Computed values

| Crystal | Symmetry | Case | Method | Remark | Result |
|---|---|---|---|---|---|
| CdV2Br6 | - | Hf-for-vanadium substitution in a sheet, 1 in 10 | r2SCAN | doubtful | net μ_spin per cell 25 Bohr magnetons; highest spin magnetic moment among all atomic sites 2.712 Bohr magnetons |
| triple perovskite Ta2CoBa3O9 | - | - | HSEsol | - | calculated largest gap near EF 3.054 eV; calculated HOMO-LUMO gap 3.054 eV; highest spin magnetic moment among all atomic sites 2.712 Bohr magnetons |
| ZrTe2 | P6_3mc | Y-for-Zr substitution, 12.5% Y | r2SCAN+D3(BJ) | - | N(E) within ~0.4 eV of EF 0.232 states/eV per atom |
| 3R-InAgO2 | - | Zr-for-In substitution, 1 in 7 | MACE-MPA-0+D3(BJ) (machine-learned potential) | - | substitution energy E_sub -4.66 eV |